First-principles data

CoSi2 (space group Fm-3m, No. 225), off-stoichiometric, +0.2 at.% Si / PBEsol + dilute-defect thermodynamics (remark: the same calculation in r2SCAN missed its lab check on diffusion in compounds; a lower path may exist) / total effective activation energy Q for diffusion by the Co antisite/vacancy defect pair at 300 °C, sum of formation and migration terms: 7.43 eV